DFT results

RbPdCrF₆ (F4̄3m, cubic), element: Pd by PBEsol+U+V (U and V by linear response) → largest magnetic moment on any atom calculated with PBEsol+U+V 2.47 μ_B
nickel trifluoride (C2/c, monoclinic), element: Ni by PBEsol+U+V (U and V by linear response) → largest magnetic moment on any atom calculated with PBEsol+U+V 1.09 μ_B
Li3Fe2P3O8 (Pm), element: Fe by PBEsol+U+V (U and V by linear response) → largest magnetic moment on any atom calculated with PBEsol+U+V 3.29 μ_B
FrFe2F7 (P4/mmm), element: Fe by PBEsol+U+V (U and V by linear response) → largest magnetic moment on any atom calculated with PBEsol+U+V 3.92 μ_B